| Compound | Symmetry | Case | Theory | Remark | Lowest principal value of the force dipole tensor at defect charge q = 0 (positive when it dilates the crystal) [eV] | Intermediate eigenvalue of the elastic dipole tensor in charge state 0 (positive for lattice expansion) [eV] | Largest eigenvalue of the defect force-dipole tensor at charge 0 (positive when the defect expands the lattice) [eV] |
|---|---|---|---|---|---|---|---|
| diamond cubic Si | Fd-3m | interstitial Hf, in the lowest form on its migration path | DFT-HSE06 | the same calculation in r2SCAN missed its lab check | 6.7 | 7.0 | 7.0 |